DFT results

We ran HSE06 on a titanium-on-vanadium substitution (9-fold site) in V4MgO10 (Amm2, #38) (site fraction 1/12) and found that its substitution energy is -1.39 eV. We ran r2SCAN+rVV10 on a rhenium-on-iron substitution in Fe2RuBa3O9 (P-3m1, #164) (site fraction 1/4) and found that its density of states within about 0.4 eV of the Fermi level is 0.193 states/eV per atom, its spin polarisation near the Fermi level is -51.88 %, its net spin moment of the cell is 18.88 μB and its largest spin moment on one atom is 3.950 μB. When IrSr6Ba8 (R-3, #148) is calculated with PET-OMAD-S (machine-learned potential), the volume is 53.6 Å³ per atom. We ran MS1 on a hafnium-on-tantalum substitution in AlMoTaTi (P4mm, #99) (site fraction 1/8) (remark: doubtful: it includes the strain energy of another functional's geometry) and found that its substitution energy is -0.04 eV. We ran HSE06 on Cs2LiBiCl6 (Fm-3m) and found that its calculated widest gap near the Fermi level is 4.559 eV and its calculated gap between filled and empty levels is 4.559 eV. When the PdRb2H4(100) surface (P42/mnm, #136) (5.8 Å thick film) is calculated with AM05, the calculated band gap is 3.41 eV. When the Ni2W(110) surface (Immm, #71) (6.4 Å thick film) is calculated with PET-OMat-S (machine-learned potential), the surface energy is 2.49 J/m². We ran r2SCAN+D3(BJ)-ATM on P substituting for Te (site 1 of 3) in Mo4Se5Te3 (P1) (1 in 6) and found that its substitution energy is 0.55 eV. We ran r2SCAN on Co7ZnPt (Imm2, #44) (remark: doubtful: it includes the strain energy of another functional's geometry) and found that its energy of mixing from PtZn8 and PtCo8 in the I4/mmm structure is 20.68 meV/atom. When the Sr2BaO3(100) surface (Immm, #71) (9.2 Å thick film) is calculated with MACE-MPA-0+D3(BJ) (machine-learned potential), the surface energy is 1.24 J/m². We ran HSE06 on a phosphorus-on-nitrogen substitution in KCN (Pmmn, #59) (site fraction 1/8) and found that its calculated widest gap near the Fermi level is 4.743 eV and its calculated gap between filled and empty levels is 4.743 eV. When a gold-on-platinum substitution in Al2PtRu (P4/mmm, #123) (site fraction 1/8) is calculated with r2SCAN, the substitution energy is 1.82 eV. When a 2D slab of InSbS4 (P2/m, #10) (layer count 2) is calculated with rev-vdW-DF2, the ionization potential is 6.48 eV. When a cadmium-on-indium substitution (next to 4 As) in Ga4In3P3As4 (R3m, #160) (site fraction 1/9) is calculated with r2SCAN0, the calculated widest gap near the Fermi level is 0.668 eV and the calculated gap between filled and empty levels is 0.000 eV. When the Cu3O2F2(010) surface (P21/c, #14) (12.0 Å thick film) is calculated with PET-OMat-S (machine-learned potential), the surface energy is 0.67 J/m². We ran PBEsol on the (010) surface of Ba2IrO3 (Immm) (4.0 Å film) and found that its density of states within about 0.2 eV of the Fermi level is 0.501 states/eV per atom. We ran r2SCAN on a (110) film of NbNi2Sn (about 11 Å thick, with Pb for the outermost Sn) and found that its density of states within about 0.2 eV of the Fermi level is 0.495 states/eV per atom. When the BiY6Se5(010) surface (C2/m, #12) (6.1 Å thick film) is calculated with PET-OMat-S (machine-learned potential), the surface energy is 0.77 J/m². When W substituting for Ta (site 1 of 2) in Ta4SnC2As (P-6m2) (1 in 16) is calculated with r2SCAN+SOC, the density of states within about 0.4 eV of the Fermi level is 0.373 states/eV per atom. When the CuNaF3(100) surface (Pnma, #62) (11.1 Å thick film) is calculated with r2SCAN (remark: doubtful: two programs disagree under PBEsol), the net moment is 0.20 μB per atom. We ran PBEsol on the RhFe4Zr5(101) surface (P4/mmm, #123) (12.4 Å thick film) and found that its surface energy is 2.56 J/m². We ran PET-MAD-S 1.6 (machine-learned potential) on Ga3HgAgBa (P63/mmc, #194) and found that its energy of formation is -0.25 eV per atom. We ran HSE06 on a neutral Au-on-Zn antisite (8-fold site) in La2Au3Zn6 (P31m) (33-atom cell) and found that its density of states within about 0.4 eV of the Fermi level is 0.486 states/eV per atom. We ran HSEsol on the WTi5Ge2Si2(100) surface (Cmmm, #65) (5.3 Å thick film) and found that its calculated band gap is 0.00 eV.